Simulation summary

Compound  Functional  N(E) within ~0.2 eV of E_F [states/eV per atom]  Spin polarization near the Fermi level [%]  Largest local magnetic moment (spin contribution) [μB]
L12 Fe3Ni  LDA  1.139  -70.88  2.677